DFT results

Crystal; Space group; Functional; Result
WAl; Fd-3m; r2SCAN meta-GGA; magnetic moment per atom 0.00 μB/atom
MnRhGe; Ima2, #46; r2SCAN meta-GGA; ΔH_f -0.53 eV per atom